First-principles data

We ran PBE on Tm₂Mg₃S₅ (space group R-3m) and found that its enthalpy of formation is -1.6 eV per atom.
When Na3Nb3O6(BO3)2 (space group Pc) is calculated with r2SCAN, the enthalpy of formation is -2.7 eV per atom.
We ran PBEsol on NdThOs₃Si₃ (space group P4/nmm) and found that its enthalpy of formation is -0.7 eV per atom.
When FeTe₃I₂ (space group Cmcm) is calculated with r2SCAN, the enthalpy of formation is 0.0 eV per atom.
When Hg₇O₆F₂ (space group C2) is calculated with r²SCAN+D4, the enthalpy of formation is -0.6 eV per atom.
We ran r2SCAN on B₂AsP (space group I-42d) and found that its enthalpy of formation is -0.3 eV per atom.
When Lu₂Ni₃B₆ (space group Cmmm) is calculated with r2SCAN, the enthalpy of formation is -0.6 eV per atom.
When FeNi₃B₂ (space group Fmm2) is calculated with r2SCAN, the enthalpy of formation is -0.2 eV per atom.
When V3Se7 (space group C2/m) is calculated with PBE, the enthalpy of formation is -0.6 eV per atom.
When Ti2WOs3Si3 (space group Ima2) is calculated with PBE, the enthalpy of formation is -0.6 eV per atom.
We ran PBE on CeBC₃ (space group Cmmm) and found that its enthalpy of formation is -0.1 eV per atom.
We ran r2SCAN on LiAu₂RhO₄ (space group P2/m) and found that its enthalpy of formation is -0.8 eV per atom.